First-principles data

Q: What does HSE06 on r2SCAN geometries give for the (0001) I1 intrinsic stacking fault in AlN (space group P6_3mc, no. 186) (under 3% compressive strain along the plane's normal, counting the work against that constant stress)?
A: The step in an electron's potential energy across the fault (going towards the cation face) is -0.407 eV.

Task: estimate the PBEsol on r2SCAN geometries result for the single Shockley stacking fault (3,1) on (0001) in SiC (space group P63mc) (4H polytype, Zhdanov numbers counted towards the Si face, under 3% tensile strain along the plane's normal, counting the work against that constant stress).
Answer: step in an electron's potential energy across the fault (going towards the cation face) -0.002 eV

Task: estimate the LDA on r2SCAN geometries result for the (111) coherent twin boundary in BAs (space group F-43m, no. 216) (a rotation twin, under 3% compressive strain along the plane's normal, counting the work against that constant stress).
Answer: step in an electron's potential energy across the fault (going towards the cation face) -0.041 eV

Task: estimate the HSE06 on r2SCAN geometries result for the intrinsic SF on (111) in AlAs (space group F-43m, no. 216) (under 2% compressive biaxial strain in the plane).
Answer: step in an electron's potential energy across the fault (going towards the cation face) 0.036 eV

Task: estimate the LDA on r2SCAN geometries result for the I2 stacking fault on (0001) in BN (space group P63mc).
Answer: step in an electron's potential energy across the fault (going towards the cation face) -0.076 eV

Q: What does PBEsol on r2SCAN geometries give for the four-layer hexagonal inclusion on (111) in ZnTe (space group F-43m, no. 216) (both faces together)?
A: The step in an electron's potential energy across the fault (going towards the cation face) is -0.044 eV.

Task: estimate the PBEsol on r2SCAN geometries result for the intrinsic SF on (111) in InP (space group F-43m, no. 216).
Answer: step in an electron's potential energy across the fault (going towards the cation face) 0.023 eV

Q: What does LDA on r2SCAN geometries give for the I2 stacking fault on (0001) in BeO (space group P63mc)?
A: The step in an electron's potential energy across the fault (going towards the cation face) is -0.268 eV.

Q: What does PBEsol on r2SCAN geometries give for the intrinsic SF on (111) in GaSb (space group F-43m, no. 216) (under 2% compressive biaxial strain in the plane)?
A: The step in an electron's potential energy across the fault (going towards the cation face) is -0.027 eV.

Q: What does PBEsol on r2SCAN geometries give for the intrinsic SF on (111) in InAs (space group F-43m, no. 216)?
A: The step in an electron's potential energy across the fault (going towards the cation face) is 0.018 eV.